Calculations on the (10-11) surface of SnBr2 (P63/m) (8.1 Å film) with r2SCAN+SOC (remark: doubtful: it includes the strain energy of another functional's geometry) yield a surface energy of 0.1 J/m².

Calculations on Zr3IrNi2Zn3(10-10) surface (P-62m) (d_slab = 12.2 Å) with DFT-LDA (remark: doubtful: it includes the strain energy of another functional's geometry) yield a surface energy of 2.5 J/m².

Calculations on the (101) surface of BaMgAu (P4/nmm) (7.9 Å film) with r2SCAN+SOC yield a surface energy of 0.7 J/m².

With r2SCAN meta-GGA, we obtain for LaRh2Zn5(0 1 0) surface (Immm) (d_slab = 11.2 Å) a surface energy of 1.1 J/m².

With HSE06 hybrid DFT, we obtain for SrRuPb2O6(0 0 1) surface (P21/c) (d_slab = 16.6 Å) (remark: doubtful: it includes the strain energy of another functional's geometry) a surface energy of 0.5 J/m².

With sX-LDA, we obtain for KSnH(1 0 0) surface (Ama2) (d_slab = 14.0 Å) (remark: doubtful: it includes the strain energy of another functional's geometry) a surface energy of 0.5 J/m².

With r2SCAN meta-GGA, we obtain for Ba2Pd6SiAs(10-10) surface (R-3m) (d_slab = 7.7 Å) a surface energy of 1.0 J/m².

Calculations on the (110) surface of Hf2Pt2InSb (I-42d) (4.5 Å film) with DFT (PBEsol) yield a surface energy of 1.7 J/m².

Calculations on the (100) surface of LaIrGa3 (I4mm) (4.3 Å film) with PET-OMat-S (machine-learned potential) yield a surface energy of 1.0 J/m².

With PET-OMat-S (machine-learned potential), we obtain for Fe4PtNi3(11-20) surface (R3m) (d_slab = 3.8 Å) a surface energy of 2.2 J/m².

With HSE06 hybrid DFT, we obtain for TiAg4(1 0 0) surface (I4/m) (d_slab = 12.8 Å) (remark: doubtful: it includes the strain energy of another functional's geometry) a surface energy of 1.5 J/m².

With DFT (PBEsol), we obtain for the (100) surface of Pd7Ni5 (C2/m) (16.3 Å film) a surface energy of 2.0 J/m².